Calculated properties

a mean-field microkinetic model on r²SCAN+rVV10//rev-vdW-DF2 (worse than guessing on published processes) run on thermal ALD of Ru on Ru(10-11) from Ru(cymene)(chd), then O3, doses: 10 Pa for 2 s then 100 Pa for 10 s, with 5 s purges, chd: 1,3-cyclohexadiene, cymene: p-cymene (remark: this model missed its lab check; the model has no sink for the precursor's carbon, so any that stays limits growth; saturation is unsure, as dense layers rebuild the surface) finished: T_min of the ALD window (scan range 50–400 °C) = 300 °C
a mean-field microkinetic model on optB88-vdW//rev-vdW-DF2 (worse than guessing on published processes) run on thermal ALD of Cu on Cu(111) from Cu(hfac)(vtms), then O2, then NH3, doses: 10 Pa for 2 s then 100 Pa for 10 s then 100 Pa for 10 s, with 5 s purges, hfac: hexafluoroacetylacetonate, vtms: vinyltrimethylsilane, SiC5H12 (remark: this model missed its lab check; a ligand's loss in the gas isn't simulated, so a lack of growth or a window may be false; the model has no sink for the precursor's carbon, so any that stays limits growth; saturation is unsure, as dense layers rebuild the surface) finished: T_min of the ALD window (scan range 50–400 °C) = 350 °C
a mean-field microkinetic model on rev-vdW-DF2 (worse than guessing on published processes) run on thermal Mo ALD on Mo(110) (Mo(acac)3 + HCOOH), doses: 10 Pa for 2 s then 100 Pa for 10 s, with 5 s purges, acac: acetylacetonate (remark: this model missed its lab check; the precursor already loosens a ligand as it lands; the model has no sink for the precursor's carbon, so any that stays limits growth; saturation is unsure, as dense layers rebuild the surface; rests on which adsorbates are assumed to crowd each other; the precursor may go on decomposing, so the real window may end far lower; the film may be impure) finished: T_min of the ALD window (scan range 50–400 °C) = 400 °C
a mean-field microkinetic model on r²SCAN+rVV10//rev-vdW-DF2 (worse than guessing on published processes) run on two-step rhodium thermal ALD on a Rh(100) substrate with a Rh(hfacac)(CO)2–H2 pulse sequence, doses: 10 Pa for 2 s then 100 Pa for 10 s, with 5 s purges, hfac: hexafluoroacetylacetonate (remark: this model missed its lab check; the model has no sink for the precursor's carbon, so any that stays limits growth) finished: T_min of the ALD window (scan range 50–400 °C) = 175 °C